First-principles data

compound  system  theory  remark  result
polar orthorhombic (Pca21) HfO2 with Ba on 3.12% of the cation sites and compensating vacancies on 1.56% of the O sites  (111) film at +3% biaxial strain, one quasi-random Hf31BaO63 cell, uniform polarization reversal with the polar and spacer layers swapping roles  r²SCAN+rVV10  not checked against measurements  polarization reversal barrier 48.7 meV per formula unit; energy difference between the reversed and initial states at fixed dopant positions 12.9 meV per formula unit; c-axis spontaneous polarization, half the polarization change on switching 40.9 μC/cm²; out-of-plane spontaneous polarisation 23.0 μC/cm²
polar orthorhombic (Pca21) Hf0.5Zr0.5O2 with Te on 3.12% of the cation sites  stress-free, one quasi-random Zr16Hf15TeO64 cell, uniform polarization reversal through the tetragonal structure  r2SCAN  not checked against measurements  polarization reversal barrier 66.9 meV per formula unit; energy difference between the reversed and initial states at fixed dopant positions 0.6 meV per formula unit; c-axis spontaneous polarization, half the polarization change on switching 49.9 μC/cm²